First-principles data

sapphire (aluminum(III) oxide), (Ca$_{\mathrm{Al}}$–H$_{\mathrm{i}}$) defect complex, charge +1, spin 1/2, about C1 symmetry, nucleus: Al with 6 O at 1.85 to 1.98 Å, 1.87 Å from the atom with the most spin
functional: PBEsol on HSE06 geometries
²⁷Al C$_Q$: -1.64 MHz
atomic spin population (Voronoi partitioning): -0.004 electrons

wurtzite AlN (P63mc), S on N's site next to Zn on Al's site, charge +1, spin 1/2, about Cs symmetry, nucleus: Al with 4 N at 1.87 to 1.91 Å, 1.91 Å from the atom with the most spin, mean of 2 alike
functional: HSE06
²⁷Al C$_Q$: 5.50 MHz
nuclear quadrupole coupling asymmetry η: 0.35
atomic spin population (Voronoi partitioning): -0.003 electrons
N$_s$↑ − N$_s$↓ in the atom's PAW sphere: -0.003 electrons
p-orbital spin population in the atom's PAW sphere: -0.004 electrons
N$_d$↑ − N$_d$↓ in the atom's PAW sphere: 0.004 electrons